| Compound | Symmetry | Case | Theory | Remark | Result |
|---|---|---|---|---|---|
| gas-phase ion-pair formation e⁻ + Hf(NMe2)3(OAc) → Hf(NMe2)2(OAc)⁺ + NMe2⁻ + e⁻ | - | - | ωB97M-V//ωB97X-D3(BJ) | not checked against measurements | reaction threshold energy from thermochemistry at 0 K 8.57 eV |
| gaseous Hf(NHMe)4 | - | name: tetrakis(methylamido)hafnium | binary-encounter-Bethe (BEB) theory on G0W0 levels//ωB97X-D3(BJ) | not checked against measurements | rate coefficient for ionization by electron impact (Maxwell–Boltzmann distribution, k_BT_e = 2 eV) 1.3e-15 m³/s; rate coefficient for ionization by electron impact (Maxwell–Boltzmann distribution, k_BT_e = 3 eV) 8.4e-15 m³/s; rate coefficient for ionization by electron impact (Maxwell–Boltzmann distribution, k_BT_e = 5 eV) 4.6e-14 m³/s; rate coefficient for ionization by electron impact (Maxwell–Boltzmann distribution, k_BT_e = 10 eV) 2.2e-13 m³/s |
| a single Si adatom on Rh(111) | - | - | GGA-PBEsol | not checked against measurements | adsorption energy relative to the free atom (negative = bound) -6.226 eV |
| amorphous oxide with a metal composition of In:Ga:Zn = 2:3:1 | - | In atom (bonded to 5 O; to 6 O without the defect; 2.34 Å from the defect) at an O vacancy (charge +2; the missing O was bonded to 4 In; nearest metals In at 2.0 Å, In at 2.3 Å, In at 2.3 Å, In at 2.4 Å and Ga at 3.8 Å) | LAK on r2SCAN geometries | such values missed their lab check, which had only other elements; a learned potential made the glass; includes a lasting rearrangement of the glass | ¹¹⁵In C_Q -96 MHz |
| monoclinic HfO₂ | P2₁/c | pair made of titanium on the hafnium site and a nitrogen interstitial, overall spin moment 0 μB when the defect charge is +3, 1 μB when it is +2, metastable arrangement when it is +3 | DD-r2SCAN | such values missed their lab check | Franck–Condon energy E_FC in final charge state +3, from the ground-state geometry of initial charge state +2 1.41 eV; Huang–Rhys factor on the q = +3 potential energy surface, starting from the q = +2 structure 31; ħω_eff, charge state q = +3, along the +3/+2 configuration coordinate 40 meV; Franck–Condon energy E_FC in final charge state +2, from the ground-state geometry of initial charge state +3 1.49 eV; Huang–Rhys factor on the q = +2 potential energy surface, starting from the q = +3 structure 34; ħω_eff, charge state q = +2, along the +3/+2 configuration coordinate 39 meV |
| a Si vacancy with added 3 H near the interface of Si4O5N2 on Si(001) | - | 3.4 Å into the Si from interface 1 | HSE | one site in one model; this method missed its lab check | Fermi contact coupling of 29Si at the atom carrying the most spin, charge state 0 -285.3 MHz |
| amorphous oxide with a metal composition of In:Ga:Zn = 1:4:1 | - | O atom (bonded to 1 In and 3 Ga at 1.87 to 2.60 Å), quenched structure 4, no defects | LAK on r2SCAN geometries | such values missed their lab check; a learned potential made the glass | oxygen-17 quadrupolar coupling C_Q 2.80 MHz |
| ZnO (P63mc) with As on 6.25% of the Zn sites (2.6×10²¹ cm⁻³) | - | periodic array of neutral dopants, at the undoped r2SCAN lattice, site symmetry m, no spin-orbit coupling | LAK on r2SCAN geometries | the same calculation in HSE06 missed its lab check | band-filling shift of the absorption edge for as many electrons in the rigid bands of the dopant-free host 1.965 eV; optical mass for the same number of electrons added to the frozen bands of the undoped host 0.579 m_0; unscreened Drude plasma frequency of the pure host with equivalent rigid-band electron doping 2.51 eV |
| ordered In₀.₂₅Al₀.₇₅As | P4̄3m | zinc interstitial, alloy with ordered site occupancies | HSE | a further charge may be stable; a lower state may be missing; this method missed its lab check | q_max (stable charge states) 2 e; minimum stable charge state 0.00 e |
| bare Pd(111) | - | O atom (bonded to C; O-C 1.17 Å; one of 2 alike) of intact adsorbed Mo(CO)6, coverage 0.95 per nm² | RPBE ΔSCF on r2SCAN+rVV10 geometries | its lab check passed, but had no case like this; at best metastable, as a reacted form is lower | O 1s core-level binding energy relative to E_F (calibrated against one experimental peak) 531.28 eV |
| bare hexagonal La2O3(0001) | - | O atom (bonded to C, and to La of the surface; one of 3 alike) of intact adsorbed Mo(CO)6, coverage 0.83 per nm² | r2SCAN ΔSCF on r2SCAN+rVV10 geometries | its lab check passed, but had no case like this; the substrate's O line converged slowly; a bond of the surface opens | O 1s core-level shift excluding final-state screening, relative to the same line of the substrate 3.59 eV |
| Se solute atom at the Σ9 (114) symmetric tilt grain boundary about the [11̄0] axis in body-centred cubic Mo | - | Mo substitutional site, 1.5 Å off the boundary plane, 1 solute/0.84 nm² | r²SCAN | this method missed its lab check | energy of the segregated solute minus that of the solute on a substitutional site in bulk Mo -1.34 eV |
| O vacancy plus H close to the interface between orthorhombic-phase Hf₀.₅Zr₀.₅O₂(100) and amorphous SiO₂ | - | 0.7 Å beyond interface 1, inside orthorhombic Hf₀.₅Zr₀.₅O₂ | HSE | one site in one model; the defect moves or rebonds away from this site; the passivant doesn't stay bonded at the defect; its depth differs with its charge; not checked against measurements | binding energy E_b referenced to an isolated H atom, positive for a bound state, with the defect charge unchanged at +2 0.61 eV |
| amorphous oxide with a metal composition of In:Ga:Zn = 1:2:1 | - | Zn atom (bonded to 3 O; to 4 O without the defect; 1.91 Å from the defect) at an O vacancy (charge 0; the missing O was bonded to 1 In, 1 Ga and 1 Zn; nearest metals Ga at 1.7 Å, In at 1.8 Å, Zn at 1.9 Å, Ga at 3.7 Å and In at 4.0 Å) | r²SCAN | such values missed their lab check; a learned potential made the glass | C_Q (e²qQ/h) of ⁶⁷Zn -36.2 MHz; asymmetry parameter η of the electric field gradient tensor 0.86 |
| pristine CoO(100) surface | - | reaction Co* + 2 HCl(g) + 2 CO(g) → Co vacancy holding 2 H + CoCl2(CO)2(g) at a top Co atom (originally bonded to 5 O), simulation cell with a 1.42 nm² cross-section parallel to the surface | RPBE//r2SCAN+rVV10 | not checked against measurements; a structure isn't fully relaxed; another spin state is close in energy | overall energy of reaction per atom etched -2.34 eV |
| reaction Co(tmeda)Cl2* → Co(tmeda)Cl* + Cl* on Si-terminated CoSi2(111) precovered with 2.7 N(CH3)2 per nm² | - | 1.49 nm² cell, tmeda: tetramethylethylenediamine | harmonic transition-state theory on optB88-vdW//rev-vdW-DF2 | the same calculation in rev-vdW-DF2 missed its lab check on clean surfaces' barriers; only an estimate, as no saddle converged; may be too fast, as any rise to the separated fragments isn't counted | log10 of the reactive sticking probability at 300 °C, assuming no blocking by the layer 0.0 |